Simulation summary

cubic strontium titanium trioxide (Pm-3m, cubic), substitutional vanadium impurity at the Ti site / DD-RSH-CAM (remark: this charge state isn't settled) / nearest-neighbour V–O distance, charge state +1 1.71 Å / displacement of V from the lattice site in charge state +1 0.15 Å / nearest-neighbour V–O distance, charge state 0 1.85 Å / displacement of V from the lattice site in charge state 0 0.00 Å / nearest-neighbour V–O distance, charge state -1 2.00 Å / displacement of V from the lattice site in charge state -1 0.00 Å